{"compound": "SnSi", "space_group": "F-43m", "system": "-4.5% biaxial strain in the (111) plane, other dimensions held", "method": "DFT-PBEsol", "remark": "without LO-TO splitting", "highest zone-center phonon frequency [cm⁻¹]": 376}
{"compound": "LiFeS2", "space_group": "C2/m", "method": "DFT-PBE", "net magnetic moment [μB per atom]": 0.0}
{"compound": "Ga3PAs2", "space_group": "No. 156", "system": "-1.5% biaxial strain in the (0001) plane", "method": "DFT-PBE", "remark": "without LO-TO splitting", "highest zone-center phonon frequency [cm⁻¹]": 346}
{"compound": "PbSb2O6-type SrSb2O6", "space_group": "P-31m", "system": "-2.4% biaxial strain in the (0001) plane", "method": "RPBE+D3", "calculated smallest direct gap [eV]": 3.559}
{"compound": "ordered Sr2Hg0.5Cd0.5Ge", "space_group": "No. 166", "system": "-2% biaxial strain in the (11-20) plane", "method": "SevenNet-l3i5 (machine-learned potential)", "energy relative to the unstrained cell [meV/atom]": 4.297, "mean in-plane stress, positive in tension [GPa]": -1.203}
{"compound": "Al5NiPt4", "space_group": "No. 156", "method": "DFT-PBE", "volume [Å³ per atom]": 17}
{"compound": "SnHfSi2O8", "space_group": "No. 143", "method": "DFT-PBE", "density [g/cm³]": 3.281, "mean distance to the nearest neighbour [Å]": 1.755, "lattice constant a [Å]": 5.362, "lattice constant c [Å]": 9.784, "mean distance from the Hf site to its 4 nearest neighbours [Å]": 1.943}
{"compound": "AlIn4N3P2", "space_group": "No. 160", "method": "revPBE", "formation energy [eV per atom]": 0.0}
{"compound": "ordered Hf0.5Zr0.5S2", "system": "two-dimensional crystal, +1.5% biaxial strain in its plane", "method": "MS2", "electron affinity [eV]": 5.1}
{"compound": "Pb3HfZrTiO9", "space_group": "P3m1", "system": "+1% biaxial strain in the (0001) plane", "method": "DFT (r2SCAN)", "remark": "doubtful", "mean electron effective mass [electron masses]": 1.71}
{"compound": "NaCl-type TlI", "system": "+1% biaxial strain in the (001) plane", "measured": "unstrained TlI (Cmcm): electronic permittivity 7.7 (square of refractive index, labelled sodium D line)", "method": "DFT (LDA)", "mean electronic relative permittivity": 5.705}
{"compound": "VMgPCl", "space_group": "No. 123", "system": "-1.5% biaxial strain in the (001) plane", "method": "DFT-PBE", "strain normal to the (001) plane [%]": 0.387}
{"compound": "MoSeTe", "system": "two-dimensional crystal", "method": "PET-OMAD-S (machine-learned potential)", "remark": "without LO-TO splitting", "highest zone-center phonon frequency [cm⁻¹]": 324}
{"compound": "TiSiC2", "space_group": "P3m1", "method": "DFT-PBEsol", "elastic constant C33 [GPa]": 361.0, "elastic constant C44 [GPa]": 45.64, "Poisson's ratio (Hill average)": 0.315, "longitudinal speed of sound in a polycrystal [km/s]": 9.130, "transverse speed of sound in a polycrystal [km/s]": 4.742, "elastic Debye temperature [K]": 698.7}
{"compound": "SrPbSn2O6", "space_group": "Pmm2", "method": "MACE-MPA-0 (machine-learned potential)", "volume [Å³ per atom]": 14}
{"compound": "GaAlBAs3", "space_group": "C2221", "method": "MACE-MPA-0 (machine-learned potential)", "lowest optical phonon at the zone centre (negative if imaginary) [cm⁻¹]": 79.76}
{"compound": "KO4I", "space_group": "F-43m", "method": "PBE+D3", "remark": "doubtful", "hole mass (harmonic mean over directions) [m_e]": 2.597}
{"compound": "ordered PbSi2As1.5P1.5", "system": "two-dimensional crystal", "method": "DFT-PBE", "mean distance to the nearest neighbour [Å]": 2.390, "height between the outermost atoms [Å]": 5.093, "lattice constant a [Å]": 3.769, "lattice constant b [Å]": 22.63, "mean distance from the Pb site to its 4 nearest neighbours [Å]": 2.658}
{"compound": "WSSe", "space_group": "No. 187", "system": "-1% biaxial strain in the (0001) plane", "method": "DFT (r2SCAN)", "hole mass (harmonic mean over directions) [m_e]": 0.720}
{"compound": "PtSn3S6Se2", "space_group": "No. 8", "method": "r2SCAN+D3(BJ)", "shortest distance from Sn to its first shell of neighbours [Å]": 2.551, "longest distance from Sn to its first shell of neighbours [Å]": 2.679}
{"compound": "Ga8Ca3", "space_group": "No. 71", "system": "-1% biaxial strain in the (001) plane", "method": "PET-OMat-S (machine-learned potential)", "volume [Å³ per atom]": 22}
{"compound": "orthorhombic Ag2SO4", "system": "-3% biaxial strain in the (100) plane, other dimensions held", "method": "PET-OMAD-S+D3(BJ) (machine-learned potential)", "energy relative to the unstrained cell [meV/atom]": 15.52, "mean in-plane stress, positive in tension [GPa]": -6.993}
{"compound": "Zn2HfSnO6", "space_group": "R3", "system": "-1% uniaxial strain along [0001]", "method": "HSE06@PBE", "calculated smallest direct gap [eV]": 4.311}
{"compound": "AlScYN3", "space_group": "No. 47", "method": "PET-MAD-S 1.6+D3(BJ) (machine-learned potential)", "formation energy [eV per atom]": -1.8}